Calculated properties

Sn₃Ge₂S₁₀ [P3̄m1], (0001)-plane biaxial strain: -2.4% by r2SCAN+rVV10 => lowest zone-centre optic mode frequency (negative when imaginary) 14.99 cm⁻¹
BaVNiP2 [I-4m2] by GGA-PBEsol => lowest zone-centre optic mode frequency (negative when imaginary) 91.43 cm⁻¹
Mg₃Zn₂Cu [Cmmm], lattice parameters set to Mg₃Au₂Cu values by r²SCAN => lowest zone-centre optic mode frequency (negative when imaginary) 32.09 cm⁻¹
VSn3 [I4/mmm] by HISS => lowest zone-centre optic mode frequency (negative when imaginary) -144.6 cm⁻¹
hcp Ni [P6₃/mmc], shear strain of +1.5% between the [11̄00] and [112̄0] directions by HSE12 => lowest zone-centre optic mode frequency (negative when imaginary) 130.6 cm⁻¹
Ga3Al2N4P [R3m], -1% biaxial strain in the (10-10) plane by PET-OMAD-S (machine-learned potential) => lowest zone-centre optic mode frequency (negative when imaginary) 69.22 cm⁻¹
Hf₂Pt₃ [I4/mmm] by GGA-PBEsol => lowest zone-centre optic mode frequency (negative when imaginary) 75.34 cm⁻¹
Ta3NbHf2C6 [P3m1] by GGA-PBEsol => lowest zone-centre optic mode frequency (negative when imaginary) 79.47 cm⁻¹, ρab (phonon-limited, 300 K) 21.64 uOhm cm, ρph(300 K) along c 22.15 uOhm cm, e-ph coupling constant 0.584, mean free path le of conduction electrons at 300 K 5.620 nm
Ti₄AsInN₂ [P6̄m2] by GGA-PBEsol => lowest zone-centre optic mode frequency (negative when imaginary) 78.29 cm⁻¹, ρab (phonon-limited, 300 K) 37.74 uOhm cm, ρph(300 K) along c 40.53 uOhm cm, e-ph coupling constant 0.277, mean free path le of conduction electrons at 300 K 6.688 nm
GaTaO₄ [Cmmm] by GGA-PBEsol => lowest zone-centre optic mode frequency (negative when imaginary) 97.09 cm⁻¹, mean electronic dielectric constant ε∞ 5.155, average lattice thermal conductivity at 300 K 15.77 W/m·K, Tr(κL)/3 at 300 K with zero isotopic mass variance 15.82 W/m·K, long-wavelength index of refraction (isotropic average) 2.271
Ga₂BAs₂Sb [Imm2] by GGA-PBEsol => lowest zone-centre optic mode frequency (negative when imaginary) 75.82 cm⁻¹
KLiTl₂O₂ [Cm] by HSE => lowest zone-centre optic mode frequency (negative when imaginary) 51.34 cm⁻¹